First-principles data

interstitial C at the asymmetric 31° grain boundary (-5 -3 4)/(-3 2 1) in θ-CuAl2, site ranked 50 of 95 from the most stable by a learned potential, 0.91 solute atoms per nm²
functional: DFT-r2SCAN
shortest C-Al distance: 1.98 Å
Voronoi volume of the C solute: 9.8 Å³